HfP2S6 in R3 by r²SCAN+rVV10 -> mean atomic volume 23.2 Å^3/atom
triclinic In$_3$CuSi$_2$ in P-1 by DFT-r2SCAN -> mean atomic volume 21.8 Å^3/atom
orthorhombic Re$_2$BiKO$_6$ in Pmn2$_1$ by r²SCAN+rVV10 -> mean atomic volume 12.6 Å^3/atom
monoclinic CuY$_3$O$_5$ in P2$_1$/m by DFT-r2SCAN -> mean atomic volume 14.2 Å^3/atom